First-principles data

At the MS-PBEl level, the (11-20) surface of Hf2N2Se [P63/mmc] (5.4 Å film) (remark: doubtful: it includes the strain energy of another functional's geometry) shows an E_surf of 1.14 J m⁻². At the r2SCAN level, CeCuOS [P4/nmm, #129] shows a density of electronic states g(E) within roughly 0.4 eV on either side of the Fermi level of 0.671 states/eV per atom, a spin polarisation of the electronic states near the Fermi level of 98.01 % and a largest local magnetic moment (spin contribution) of 0.895 μ_B.